First-principles data

α-aluminum(III) oxide (R-3c), iron interstitial (Fe(i)), charge 0, spin 1, about S6 symmetry, nucleus: Al with 6 O at 1.87 to 2.05 Å and 1 Fe at 2.13 Å, 2.13 Å from the atom with the most spin, mean of 2 alike by DFT-HSE06 (remark: the isotropic part lacks core polarization) => ²⁷Al Fermi contact coupling A_iso -63.0 MHz, axial hyperfine coupling constant b of ²⁷Al with A∥ = a + 2b 0.32 MHz
aluminium nitride, vacancy on the aluminum sublattice (V(Al)), charge -2, spin 1/2, about Cs symmetry, nucleus: Al with 4 N at 1.80 to 1.93 Å, 3.76 Å from the atom with the most spin, mean of 4 alike by r²SCAN on HSE06 geometries (remark: the isotropic part lacks core polarization) => ²⁷Al Fermi contact coupling A_iso -2.38 MHz, axial hyperfine coupling constant b of ²⁷Al with A∥ = a + 2b 0.31 MHz